First-principles data

formula & symmetry & case & theory & remark & result \\
\hline
hexagonal Na1 O2 Ta1 & #194 & - & MACE-MPA-0 (machine-learned potential) & - & lowest ω_opt(Γ) (< 0 if imaginary) 63.90 cm⁻¹ \\
tetragonal Ba1 Ge2 Ir2 La1 & #99 & - & DFT-HSE06 & doubtful: it relaxed to a cell whose proportions differ from the given one's by over 8% & mean density of states in a window of roughly ±0.2 eV centred on E_F 0.459 states/eV per atom; Hill shear modulus 29.35 GPa; modulus of elasticity (Hill average) 67.55 GPa; c11 141.8 GPa; c12 46.69 GPa; c13 13.66 GPa \\
tetragonal osmium(VIII) oxide & #121 & at p = 8 GPa & r2SCAN+D3(BJ) & without LO-TO splitting & highest phonon wavenumber at q = 0 (without LO–TO splitting) 1041 cm⁻¹ \\
monoclinic Cl2 Mn1 Zn1 & #12 & - & DFT-r2SCAN & doubtful & electron effective mass m* 2.13 mₑ \\